Computed values

HISS run on interstitial H atom in the vicinity of the a-La2O3/a-SiO2 interface, 2.4 Å into the amorphous SiO2 from interface 1, bonded to 1 O at charge +1, bonded to 1 Si at charge -1 (remark: one site in one model; includes a wider rearrangement of the stack; not converged with the cell's size; the same calculation in HSE06 missed its lab check) finished: transition level above valence band of amorphous La2O3 (+1/-1) = 3.15 eV